Computed values

According to DFT-PBEsol, Zn₂SbBr (P-4m2) has a bulk modulus of 35 GPa.
At the DFT (r2SCAN) level, CuSn₂ (Fm-3m) shows a bulk modulus of 72 GPa.
At the SevenNet-l3i5 (machine-learned potential) level, Zn₆SnO₈ (Fm-3m) shows a bulk modulus of 139 GPa.
According to PET-OMAD-S (machine-learned potential), Al3PAs2 (Imm2) has a bulk modulus of 72 GPa.
At the MACE-MPA-0 (machine-learned potential) level, SrGaScS4 (P4/nbm) shows a bulk modulus of 26 GPa.
At the DFT-PBEsol level, Li₂AuInCl₆ (R3) shows a bulk modulus of 24 GPa.
At the MACE-MPA-0+D3(BJ) (machine-learned potential) level, PtSeSO8 (Cm) shows a bulk modulus of 16 GPa.
According to PET-OMAD-S (machine-learned potential), GaBNP (Pmc2₁) has a bulk modulus of 162 GPa.
According to MACE-MPA-0 (machine-learned potential), TiCuAl₄ (P4/mmm) has a bulk modulus of 90 GPa.
At the PET-OMAD-S (machine-learned potential) level, Ca₄Zn₂SbAsBi₂ (Cm) shows a bulk modulus of 40 GPa.
According to SevenNet-0 (machine-learned potential), MgPb3Ga4O10 (P1) has a bulk modulus of 53 GPa.
At the DFT-PBEsol level, Ru₂CoAl₃ (P4/mmm) shows a bulk modulus of 209 GPa.
According to PET-OMAD-S (machine-learned potential), WMo₂Re (P4/mmm) has a bulk modulus of 295 GPa.
According to DFT-PBEsol, FrCuS (Cmcm) has a bulk modulus of 18 GPa.
At the PET-OMAD-S (machine-learned potential) level, Ti₅Cu₃ (Im-3m) shows a bulk modulus of 120 GPa.
At the DFT (r2SCAN) level, KNa₂AuSe₂ (Pnnm) shows a bulk modulus of 22 GPa.
At the PET-OMAD-S (machine-learned potential) level, YGa₆AlN₈ (P-42m) shows a bulk modulus of 169 GPa.
According to DFT-PBEsol, BaTi₂P₂ (I4/mmm) has a bulk modulus of 66 GPa.
According to DFT-PBEsol, CoPt₃ (I4/mmm) has a bulk modulus of 266 GPa.
At the PET-MAD-S 1.6 (machine-learned potential) level, Hg₄MgZnSe₄Te₂ (C222) shows a bulk modulus of 46 GPa.
At the PET-MAD-S 1.6 (machine-learned potential) level, Ti₈Hg (I4/mmm) shows a bulk modulus of 103 GPa.
At the PET-OMAD-S (machine-learned potential) level, CGe₁₂Si₃ (P3m1) shows a bulk modulus of 74 GPa.
According to PET-OMat-S (machine-learned potential), AgSc₂AsSe₂ (I-4m2) has a bulk modulus of 48 GPa.
According to hybrid DFT (HSE06), Sc₂TeS (P6₃/mmc) has a bulk modulus of 89 GPa.
According to PET-MAD-S 1.6 (machine-learned potential), Ca₈AgPd₃ (P422) has a bulk modulus of 35 GPa.
According to PET-OMAD-S (machine-learned potential), B₅N₃As₂ (Imm2) has a bulk modulus of 222 GPa.
According to PET-MAD-S 1.6 (machine-learned potential), Cu₂Ga₂Te₃S (C2) has a bulk modulus of 57 GPa.
At the DFT (r2SCAN) level, GdCuO2 (P63/mmc) shows a bulk modulus of 123 GPa.
According to MACE-MPA-0 (machine-learned potential), ZrV₃Ru₄ (P4/mmm) has a bulk modulus of 166 GPa.
At the SevenNet-l3i5 (machine-learned potential) level, LaNiSiN (P4/nmm) shows a bulk modulus of 137 GPa.
According to Stillinger-Weber (force field), CdHgZn₂Se₄ (R3m) has a bulk modulus of 60 GPa.
According to HISS, SrZnO₂ (P3₁21) has a bulk modulus of 108 GPa.